CaRhIrAs2 in I-4m2
functional: r2SCAN meta-GGA
electronic density of states N(E_F) with SO coupling: 0.40 per eV per atom

HfZrNb4 in F-43m
functional: r2SCAN meta-GGA
electronic density of states N(E_F) with SO coupling: 1.83 per eV per atom
E_coh with spin-orbit coupling: 6.12 eV atom⁻¹